First-principles data

Within DFT-PBEsol, cation–anion codoped Pca2₁ ZrO₂ (La on 6.25% of cation sites, H on 3.12% of anion sites) (no applied stress, one SQS realization with cell contents Zr₃₀La₂O₆₂H₂) (remark: not checked against measurements) is found to have an orientationally averaged ε∞ of 5.50.
Within DFT-r2SCAN, an O atom (bonded to 2 In and 2 Zn; 3.80 Å from the defect) at interstitial H (charge -1; as a hydroxyl; nearest metals Ga at 2.4 Å, Ga at 2.5 Å, Zn at 2.5 Å, Ga at 2.8 Å and In at 2.8 Å) in amorphous InGaZnO4 (cooled at 3 K/ps) (remark: not checked against measurements; a learned potential made the glass; the structure isn't a minimum in HSE06; metals trap two of the electrons, and in HSE06 such forms are almost never as stable as charge +1; includes a lasting rearrangement of the glass; without the cell's charged background, about 0.2 eV higher per unit of positive charge; with the core hole its sign may differ) is found to have an O 1s BE shift (initial state only) vs. mean O BE of the defect-free film of -0.05 eV and an initial-state O 1s core-level binding energy shift relative to the same atom in the defect-free structure of 0.04 eV.
N₂H₄(ads) → NH₂NH(ads) + H(ads) on Ir(111) at a F precoverage of 7.8 nm⁻² (lateral cell area: 1.03 nm²) was studied in harmonic transition-state theory on optB88-vdW//rev-vdW-DF2 (remark: the same calculation in rev-vdW-DF2 missed its lab check on clean surfaces' barriers; the barrier may be too high, as the path starts above the reactants' lowest state), where its base-10 logarithm of the forward reaction rate constant in s⁻¹ at 200 °C equals -3.2, its base-10 logarithm of the forward reaction rate constant in s⁻¹ at 300 °C equals -0.3, its base-10 logarithm of the forward reaction rate constant in s⁻¹ at 400 °C equals 1.7 and its log10 of the reverse rate coefficient in s⁻¹ per surface site at 300 °C, for unit coverages of the reacting species equals 3.7.
the gas-phase reaction [Hf(NH2)4]2 → 2 Hf(NH2)4 was studied in a collision-limit estimate on CCSD(T)//PBE0-D3(BJ) (remark: not checked against measurements), where its log10 k∞ (s⁻¹), upper bound, 200 °C equals 1.7, its log10 k∞ (s⁻¹), upper bound, 300 °C equals 5.1 and its log10 k∞ (s⁻¹), upper bound, 400 °C equals 7.5.
Within rev-vdW-DF2, SiH₂N(CH₃)₂* on Si-terminated NiSi₂(111) (remark: this method missed its lab check) is found to have a formation energy relative to CH₄(g), NH₃(g), SiH₄(g) and H₂(g) of 0.53 eV.
the gas-phase dissociative electron attachment e⁻ + BCl2(NMe2) → BCl2⁻ + NMe2 was studied in PBE0-D3(BJ)//ωB97X-D3(BJ) (remark: not checked against measurements), where its thermochemical reaction threshold ΔE(0 K) equals 4.02 eV.
Within DFT-r2SCAN, In_{Zn} in zincite (ZnO) (charge +1, atom: O with 3 Zn at 2.00 to 2.02 Å and 1 In at 2.06 Å, 2.1 Å from the defect) is found to have an O Bader charge q (ground state) of -1.26 e and a change in O Bader charge relative to the perfect crystal of 0.01 e.
Within PBEsol + Boltzmann transport with a constant mean free path, PdTl2 (I4/mcm) (r2SCAN structure) (remark: not checked against measurements) is found to have a transverse orbital magnetoresistance Δρ/ρ at Bλ = 100 T nm (averaged over three axes) of 3.0 %, a transverse orbital magnetoresistance Δρ/ρ at Bλ = 1000 T nm (averaged over three axes) of 86 %, an orbital magnetoresistance with field parallel to current (average of three axes, B times mean free path = 100 T nm) of 1.4 % and an orbital magnetoresistance with field parallel to current (average of three axes, B times mean free path = 1000 T nm) of 27 %.
the gas-phase dissociative electron attachment e⁻ + 4-CF3C6H4NH2 → C7H5F3N⁻ (SMILES [NH]c1ccc(C(F)(F)F)cc1) + H (parent molecule: 4-(trifluoromethyl)aniline) was studied in PBE0-D3(BJ)//ωB97X-D3(BJ) (remark: not checked against measurements), where its thermochemical reaction threshold ΔE(0 K) equals 1.72 eV.
Within harmonic transition-state theory on RPBE//rev-vdW-DF2, SiClCH₃* → SiCH₃* + Cl* on Ni(111) is found to have a base-10 logarithm of the forward reaction rate constant in s⁻¹ at 200 °C of 10.7, a base-10 logarithm of the forward reaction rate constant in s⁻¹ at 300 °C of 11.0, a base-10 logarithm of the forward reaction rate constant in s⁻¹ at 400 °C of 11.3 and a log10 of the reverse rate coefficient in s⁻¹ per surface site at 300 °C, for unit coverages of the reacting species of 8.1.
Within ωB97M-V//ωB97X-D3(BJ), the gas-phase dissociative electron attachment e⁻ + TiCp(OH)3 → Ti(OH)3 + Cp⁻ (remark: not checked against measurements) is found to have a thermochemical reaction threshold ΔE(0 K) of 1.00 eV.
gaseous V(OMe)2⁻ (triplet, anion of: dimethoxovanadium) was studied in B2GP-PLYP-D3(BJ)//ωB97X-D3(BJ) (remark: spin-contaminated), where its ΔEel(triplet → quintet) equals 0.38 eV.
interstitial Zn in amorphous BN with sp²-hybridized bonding (q = +1, average of the lowest-energy sites of the cells) was studied in DFT-r2SCAN (remark: this method missed its lab check; the glass is a bond-switching model), where its dNN of Zn equals 1.92 Å.
Within DFT-r2SCAN, Ti-doped monoclinic HfO₂ (P21/c) with 12.5% of cation sites substituted (no applied stress, one SQS realization with cell contents Hf₂₈Ti₄O₆₄) (remark: not checked against measurements) is found to have a shortest axis of the pseudocubic unit cell of 5.076 Å, an intermediate edge length of the pseudocubic cell of 5.148 Å and a largest of the three pseudocubic cell lengths of 5.272 Å.
Within optB88-vdW//PBE0-D3(BJ), the gas-phase reaction AlH(CH3)I → AlHI + CH3 (remark: not checked against measurements) is found to have a reaction enthalpy ΔrH at T = 298 K of 317.9 kJ mol⁻¹.
Within ωB97M-V without VV10//ωB97X-D3(BJ), gaseous Te(vinyl) (name: vinyltellurium) is found to have a dipole moment μ of 1.39 D.
Within DFT-r2SCAN, an In atom (neighbours O at 2.12, 2.15, 2.16, 2.17 and 2.19 Å; nearest metal Zn at 3.05 Å; 4.79 Å from the defect) at an O vacancy (charge +1; the missing O was bonded to 2 In and 1 Zn; nearest metals Zn at 2.0 Å, In at 2.0 Å, In at 2.0 Å, In at 3.6 Å and Zn at 3.6 Å) in amorphous In-Zn-O with In:Zn = 2:1 (remark: a learned potential made the glass; the structure isn't a minimum in HSE06; it may ionize in a larger cell; this form is never the stable one in HSE06) is found to have a s-channel spin population in the atom's projector augmented-wave sphere of 0.002 electrons, a p-orbital spin population in the atom's PAW sphere of 0.000 electrons and a d contribution to the atomic spin moment inside the PAW sphere of 0.000 electrons.
PH₂(a) → PH(a) + H(a) on the (110) face of CsCl-prototype RuSi terminated by both Ru and Si was studied in RPBE//rev-vdW-DF2, where its energy barrier for the surface reaction from the adsorbed initial state equals 0.81 eV.
a 6-atom Rh cluster on bare rutile TiO2(110) (lowest form found, unreacted with the surface) was studied in rev-vdW-DF2 (remark: the same calculation in r2SCAN+rVV10 missed its lab check; depends on the slab's thickness), where its binding energy per atom relative to isolated adatoms (positive = bound) equals 1.34 eV, its dissociation energy for loss of one atom as an isolated adatom equals 1.53 eV, its E/atom above the bulk metal equals 1.92 eV, its cluster binding energy per atom with respect to atoms in vacuum (> 0 if bound) equals 4.19 eV, its reaction energy for dissociation into adsorbed fragments of 4 and 2 atoms equals 2.19 eV and its reaction energy for dissociation into adsorbed fragments of 3 and 3 atoms equals 3.02 eV.
Within rev-vdW-DF2//r2SCAN+rVV10, the reaction O-H* + HfCpCl3 → O-Hf(C5H5)Cl2* + HCl (HfCpCl3 = trichloro(cyclopentadienyl)hafnium) on a-Ta₂O₅ with a surface OH coverage of 4.7 per nm² (slab cell with a surface area of 1.27 nm²) (remark: r2SCAN+rVV10 missed its lab check on barriers; includes a surface proton's move; one patch of a glass that a learned potential made; other bonds change too; the slab has a lower form) is found to have a ΔE‡ (from the adsorbed state) of 0.95 eV.
The reaction CHO2* → CHO* + O* at a full inhibitor layer of HCOOH (bound by HCOOH → CHO2* + ½ H2; 7.2 per nm²) on bare (110) face of molybdenum (slab cell with a surface area of 1.54 nm²) was studied in transition-state theory on rev-vdW-DF2//r2SCAN+rVV10 (remark: r2SCAN+rVV10 missed its lab check on layers' densities and losses; with estimated vibrations), where its common logarithm of the forward-reaction rate coefficient in s⁻¹ at 250 °C equals -2.3.
Within ωB97M-V/SMD//B3LYP-D4 with no outer waters, the aqueous conversion of C2H5O7P2³⁻ (singlet, closed by a hydrogen bond from an acidic OH to another of its oxygens, protonated at alcohol O and phosphoryl O) to C2H5O7P2³⁻ (singlet, protonated at alcohol O and phosphoryl O) (ligand, in any protonation state: 1-hydroxyethane-1,1-diphosphonate) (remark: not checked against measurements) is found to have a ΔG° at 25 °C of 18.5 kJ mol⁻¹.
Within a mean-field microkinetic model on optB88-vdW//rev-vdW-DF2 (worse than guessing on published processes), thermal-mode ALD of TaSi₂, step 1 TaF₅, step 2 SiH₃N(CH₃)₂, on the Si-terminated TaSi₂(101̄2) growth surface (doses: 10 Pa for 2 s then 100 Pa for 10 s, with 5 s purges) (remark: this model missed its lab check; some by-products' volatility is assumed; saturation is unsure, as dense layers rebuild the surface; no growth of TaSi2, with solid SiC favoured; that may be false, as this functional puts deposition too far uphill; not yet steady) is found to have a net number of Si atoms deposited per unit area per cycle at 200 °C of 0.033 atoms/nm² and a net number of Ta atoms deposited per unit area per cycle at 200 °C of 0.016 atoms/nm².
The band of the C-H stretch of CH3 bonded to C (one mode per cell) at the reacting site before the step O-H* + O-Hf(NEtMe)3* → (O)2Hf(NEtMe)2* + HNEtMe (earlier: Hf(NEtMe)4 binds at O-H and loses NEtMe as HNEtMe) on amorphous SiO2 with 4.1 OH per nm² (1.5 nm² cell) was studied in rev-vdW-DF2 (remark: such values missed their lab check in r2SCAN+rVV10; one small patch, and a learned potential made the glass), where its vibrational frequency in the harmonic approximation equals 2996 cm^-1.